Task: estimate the r²SCAN+rVV10 result for Ru/Cu(100) (single Ru adatom, 0.25 ML S) (remark: functionals disagree on its spin; the added element's arrangement is assumed).
Answer: dTS(ad–Cu), shortest, lowest-barrier hop 2.41 Å, zTS − z_top(clean) for the lowest-barrier hop 0.39 Å, q_Bader(TS), lowest-barrier hop 0.39 e and absolute Hirshfeld spin moment of the adatom at the saddle point of the easiest hop 2.50 μ_B

Task: estimate the B2GP-PLYP-D3(BJ)//ωB97X-D3(BJ) result for the gas-phase ion-pair formation e⁻ + SiHMeCl2 → SiHCl2⁻ + CH3⁺ + e⁻ (remark: not checked against measurements).
Answer: thermochemical reaction threshold ΔE(0 K) 11.40 eV